First-principles data

Cu3K2CsSb2 (R-3m, No. 166), neutral K interstitial, 32-atom cell, chemical potentials of the pure elements / HSE (remark: doubtful: it includes the strain energy of another functional's geometry) / E_f 1.5 eV